formula  space group  functional  calculated minimum direct band gap [eV]  observed
kotoite-type Mg3B2O6  -  HSE06  7.62  -
Ba3SiSe5  I4/mcm  r²SCAN  2.05  Ba3SiSe5 (orthorhombic, Pnma): band gap 2.58 eV
Ru2CaO5  Cmcm  r²SCAN  0.56  -
MnSi2B2O8  P-3  r2SCAN+U  5.60  -